Computed values

## bare TiN(100), reaction MoO2Cl2 → MoO2Cl* + Cl* at a full inhibitor layer of 1,3-diisopropylimidazol-2-ylidene (bound by IiPr → C9H15N2* + ½ H2; 1.7 per nm²), 1.78 nm² cell, gas at 10 Pa
transition-state theory on rev-vdW-DF2//r2SCAN+rVV10 results
remark: not checked against measurements; from a constrained structure, not a true saddle; its electronic state is in doubt; the product can fall back, so it assumes a further step that takes 1 s; with estimated vibrations
log10 of the net rate per site in s⁻¹ at 250 °C, ignoring competing reactions: -3.9
log10 of the net rate per site in s⁻¹ at 400 °C, ignoring competing reactions: -2.8
log10 of the net rate per site in s⁻¹ at 550 °C, ignoring competing reactions: -2.1

## a-HfO₂ with an OH site density of 6.7 sites/nm², reaction O-H* + HfCpCl3 → O-HfCl3* + CpH (HfCpCl3 = trichloro(cyclopentadienyl)hafnium) at a full inhibitor layer of butanethiol (bound by BuSH + OH* → C4H9S* + H2O; 3.3 per nm²), A = 1.19 nm², P = 10 Pa
transition-state theory on optB88-vdW//r2SCAN+rVV10 results
remark: not checked against measurements; a surface atom is drawn up, over an unknown barrier; an unconfirmed saddle; one patch of a glass that a learned potential made; the separated products may be too high; with estimated vibrations
log10 of the net rate per site in s⁻¹ at 150 °C, ignoring competing reactions: -11.4
log10 of the net rate per site in s⁻¹ at 250 °C, ignoring competing reactions: -7.5
log10 of the net rate per site in s⁻¹ at 350 °C, ignoring competing reactions: -6.5

## bare (110) face of tungsten, reaction [C4H9S]* + MoO2Cl2 → Cl* + [C4H9S]MoO2Cl at a full inhibitor layer of butanethiol (bound by BuSH → C4H9S* + ½ H2; 6.1 per nm²), less one molecule per cell,, A = 1.48 nm², P = 10 Pa
transition-state theory on optB88-vdW//r2SCAN+rVV10 results
remark: not checked against measurements; from a constrained structure, not a true saddle; the adsorbed precursor is ionized, so this holds only at about one per cell; the reference layer relaxed to a lower form; the top may be a constrained point on the way into the layer; with estimated vibrations
log10 of the net rate per site in s⁻¹ at 250 °C, ignoring competing reactions: -3.1
log10 of the net rate per site in s⁻¹ at 400 °C, ignoring competing reactions: -1.2
log10 of the net rate per site in s⁻¹ at 550 °C, ignoring competing reactions: 0.0

## amorphous Al2O3 with 7.2 OH per nm², carrying the product of O-H* + MoO2Br2 → O-MoO2Br* + HBr, reaction MoO2Br* + H2 → MoHOBr(OH)*, 1.11 nm² cell, gas at 10 Pa
transition-state theory on rev-vdW-DF2//r2SCAN+rVV10 results
remark: not checked against measurements; one patch of a glass that a learned potential made; the product can fall back, so it assumes a further step that takes 1 s; the slab has a lower form; with estimated vibrations
log10 of the net rate per site in s⁻¹ at 150 °C, ignoring competing reactions: -17.7
log10 of the net rate per site in s⁻¹ at 250 °C, ignoring competing reactions: -16.4
log10 of the net rate per site in s⁻¹ at 350 °C, ignoring competing reactions: -15.6
log10 of the net rate per site in s⁻¹ at 450 °C, ignoring competing reactions: -15.0

## bare Mo(110), reaction MoF6 → MoF4* + F* + F* at a full inhibitor layer of acetic acid (bound by AcOH → C2H3O* + O* + ½ H2; 3.9 per nm²), less one molecule per cell,, 1.54 nm² cell, gas at 10 Pa
transition-state theory on r2SCAN+rVV10 results
remark: not checked against measurements; from a constrained structure, not a true saddle; other bonds change too; with estimated vibrations
log10 of the net rate per site in s⁻¹ at 250 °C, ignoring competing reactions: 4.2
log10 of the net rate per site in s⁻¹ at 400 °C, ignoring competing reactions: 4.1
log10 of the net rate per site in s⁻¹ at 550 °C, ignoring competing reactions: 3.7

## amorphous Si3N4 with 4.3 NH2 and 4.3 NH per nm², reaction N-H* + Hf(NMe2)4 → N-Hf(NMe2)3* + HNMe2 (Hf(NMe2)4 = tetrakis(dimethylamido)hafnium) at a full inhibitor layer of octylphosphonic acid (bound by OctPO3H2 + NH2* → PC8H18O3* + NH3; 4.3 per nm²), 1.16 nm² cell, gas at 10 Pa
transition-state theory on optB88-vdW//r2SCAN+rVV10 results
remark: not checked against measurements; from a constrained structure, not a true saddle; its edge-sharing tetrahedra may be unusually reactive; one patch of a glass that a learned potential made; other bonds change too; the final products' energy is unknown; the slab has a lower form; with estimated vibrations
log10 of the net rate per site in s⁻¹ at 150 °C, ignoring competing reactions: -149.6
log10 of the net rate per site in s⁻¹ at 250 °C, ignoring competing reactions: -122.3
log10 of the net rate per site in s⁻¹ at 350 °C, ignoring competing reactions: -103.7

## bare Ru(0001), reaction HfCp(NMe2)3 → Hf(C5H5)(NMe2)2* + NMe2* (HfCp(NMe2)3 = (cyclopentadienyl)tris(dimethylamido)hafnium) at a full inhibitor layer of butyltrihydroxysilane (bound by Si(nBu)(OH)3 → SiC4H11O3* + ½ H2; 5.1 per nm²), less one molecule per cell,, 1.57 nm² cell, gas at 10 Pa
transition-state theory on rev-vdW-DF2//r2SCAN+rVV10 results
remark: not checked against measurements; from a constrained structure, not a true saddle; the final products' energy is unknown; the reference layer relaxed to a lower form; with estimated vibrations
log10 of the net rate per site in s⁻¹ at 150 °C, ignoring competing reactions: -63.4
log10 of the net rate per site in s⁻¹ at 250 °C, ignoring competing reactions: -52.6
log10 of the net rate per site in s⁻¹ at 350 °C, ignoring competing reactions: -45.3

## a-SiO₂ with an OH site density of 4.1 sites/nm², reaction O-H* + HfCl4 → O-HfCl3* + HCl at a full inhibitor layer of benzoic acid (bound by PhCOOH + OH* → C7H5O2* + H2O; 3.4 per nm²), less one molecule per cell,, A = 1.45 nm², P = 10 Pa
transition-state theory on rev-vdW-DF2//r2SCAN+rVV10 results
remark: not checked against measurements; one patch of a glass that a learned potential made; the slab has a lower form; with estimated vibrations
log10 of the net rate per site in s⁻¹ at 150 °C, ignoring competing reactions: -0.3
log10 of the net rate per site in s⁻¹ at 250 °C, ignoring competing reactions: 0.8
log10 of the net rate per site in s⁻¹ at 350 °C, ignoring competing reactions: 0.5

## Cu2O(100) with 5.6 bridging OH per nm² (a model of copper's native oxide), carrying the product of Mo(cht)(CO)3 → Mo(cht)(CO)2* + CO, reaction Mo(cht)(CO)2* + H2 → MoH(CO)2(cht·H)*, A = 1.43 nm², P = 10 Pa
transition-state theory on rev-vdW-DF2//r2SCAN+rVV10 results
remark: not checked against measurements; the product can fall back, so it assumes a further step that takes 1 s; the reference surface relaxed to a lower form; with estimated vibrations
log10 of the net rate per site in s⁻¹ at 150 °C, ignoring competing reactions: -17.9
log10 of the net rate per site in s⁻¹ at 250 °C, ignoring competing reactions: -16.4
log10 of the net rate per site in s⁻¹ at 350 °C, ignoring competing reactions: -15.4
log10 of the net rate per site in s⁻¹ at 450 °C, ignoring competing reactions: -14.7

## bare Cu(111), reaction RuO4 → RuO3* + O* at a full inhibitor layer of 1-octanethiol (bound by OctSH → C8H17S* + ½ H2; 6.1 per nm²), less one molecule per cell,, 1.48 nm² cell, gas at 10 Pa
transition-state theory on rev-vdW-DF2//r2SCAN+rVV10 results
remark: not checked against measurements; an unconfirmed saddle; its electronic state is in doubt; the product can fall back, so it assumes a further step that takes 1 s; with estimated vibrations
log10 of the net rate per site in s⁻¹ at 150 °C, ignoring competing reactions: -7.5
log10 of the net rate per site in s⁻¹ at 250 °C, ignoring competing reactions: -6.0
log10 of the net rate per site in s⁻¹ at 350 °C, ignoring competing reactions: -4.9

## clean CoSi₂(111) surface with Si-Co-Si trilayer termination, reaction Hf(NMe2)4 → C8H23HfN4* + H* (by C-H scission; Hf(NMe2)4 = tetrakis(dimethylamido)hafnium) at a full inhibitor layer of (dimethylamino)trimethylsilane (bound by SiMe3(NMe2) → SiC5H14N* + H*; 2.7 per nm²), less one molecule per cell,, A = 1.10 nm², P = 10 Pa
transition-state theory on r2SCAN+rVV10 results
remark: not checked against measurements; assumes that the H is carried off; with estimated vibrations
log10 of the net rate per site in s⁻¹ at 150 °C, ignoring competing reactions: -12.9
log10 of the net rate per site in s⁻¹ at 250 °C, ignoring competing reactions: -12.1
log10 of the net rate per site in s⁻¹ at 350 °C, ignoring competing reactions: -11.6

## amorphous MoO3 with 4.1 OH per nm² (a model of molybdenum's native oxide), reaction Ru(EtCp)2 → C14H17Ru* + H* (by C-H scission; Ru(EtCp)2 = bis(ethylcyclopentadienyl)ruthenium) at a full inhibitor layer of acetic acid (bound by AcOH + OH* → C2H3O2* + H2O; 4.1 per nm²), 1.46 nm² cell, gas at 10 Pa
transition-state theory on optB88-vdW//r2SCAN+rVV10 results
remark: not checked against measurements; a structure isn't fully relaxed; its electronic state is in doubt; one patch of a glass that a learned potential made; other bonds change too; the product can fall back, so it assumes a further step that takes 1 s; the reference layer relaxed to a lower form; with estimated vibrations
log10 of the net rate per site in s⁻¹ at 250 °C, ignoring competing reactions: -10.7
log10 of the net rate per site in s⁻¹ at 350 °C, ignoring competing reactions: -11.2

## amorphous WO3 with 4.1 OH per nm² (a model of tungsten's native oxide), reaction Mo(cht)(CO)3 → Mo(cht)(CO)2* + CO (Mo(cht)(CO)3 = tricarbonyl(cycloheptatriene)molybdenum), 1.46 nm² cell, gas at 10 Pa
transition-state theory on HSE06-D3(BJ)//r2SCAN+rVV10 results
remark: r2SCAN+rVV10 missed its lab check on sticking probabilities; a structure isn't fully relaxed; one patch of a glass that a learned potential made; the path was followed in a higher electronic state
log10 of the net rate per site in s⁻¹ at 150 °C, ignoring competing reactions: -11.3
log10 of the net rate per site in s⁻¹ at 250 °C, ignoring competing reactions: -9.2
log10 of the net rate per site in s⁻¹ at 350 °C, ignoring competing reactions: -7.8
log10 of the net rate per site in s⁻¹ at 450 °C, ignoring competing reactions: -6.8

## dimerized Si(100)-(2×1) slab bearing one NH₂ per dimer along one side of the row and one H per dimer along the other, reaction MoO2Cl2 → MoOCl2* + O*, A = 1.18 nm², P = 10 Pa
transition-state theory on r2SCAN+rVV10 results
remark: this method missed its lab check on sticking probabilities; an approximate top, which may be no true saddle; its electronic state is in doubt; with estimated vibrations
log10 of the net rate per site in s⁻¹ at 150 °C, ignoring competing reactions: 3.4
log10 of the net rate per site in s⁻¹ at 250 °C, ignoring competing reactions: 2.4
log10 of the net rate per site in s⁻¹ at 350 °C, ignoring competing reactions: 1.7
log10 of the net rate per site in s⁻¹ at 450 °C, ignoring competing reactions: 0.9

## Si0.5Ge0.5(100)-(2×1), with one H on each dimer atom, reaction MoOCl4 → MoOCl3* + Cl* (opening one of the surface's Si-Ge bonds), 1.22 nm² cell, gas at 10 Pa
transition-state theory on rev-vdW-DF2//r2SCAN+rVV10 results
remark: this method missed its lab check on sticking probabilities; a lower path may exist; a spin crossing wasn't calculated; a structure isn't fully relaxed; an electron probably moves on adsorption; its electronic state is in doubt; one random arrangement of the alloy; other bonds change too; the product can fall back, so it assumes a further step that takes 1 s; with estimated vibrations
log10 of the net rate per site in s⁻¹ at 150 °C, ignoring competing reactions: -6.3
log10 of the net rate per site in s⁻¹ at 250 °C, ignoring competing reactions: -7.7
log10 of the net rate per site in s⁻¹ at 350 °C, ignoring competing reactions: -8.7
log10 of the net rate per site in s⁻¹ at 450 °C, ignoring competing reactions: -9.4

## bare (0001) face of cobalt, reaction CoCp(CO)2 → Co(CO)2* + C5H5* (CoCp(CO)2 = dicarbonyl(cyclopentadienyl)cobalt) at a full inhibitor layer of acetylacetone (enol) (bound by Hacac → C5H7O2* + ½ H2; 2.7 per nm²), A = 1.47 nm², P = 10 Pa
transition-state theory on optB88-vdW//r2SCAN+rVV10 results
remark: not checked against measurements; a higher saddle may lie on the way; an unconfirmed saddle; the inhibitors move aside, over an unknown barrier; the product can fall back, so it assumes a further step that takes 1 s; with estimated vibrations
log10 of the net rate per site in s⁻¹ at 150 °C, ignoring competing reactions: -23.5
log10 of the net rate per site in s⁻¹ at 250 °C, ignoring competing reactions: -19.3
log10 of the net rate per site in s⁻¹ at 350 °C, ignoring competing reactions: -16.5